Simulation summary

With PBEsol, we obtain for Ni$_{4}$CoY$_{2}$Si$_{3}$ (space group #115) (+2% [100] uniaxial strain, lateral dimensions fixed) a magnetic moment per atom of 0.21 μ_B/atom.
With LAK, we obtain for Mn2O3 (space group Ia-3) a magnetic moment per atom of 1.60 μ_B/atom.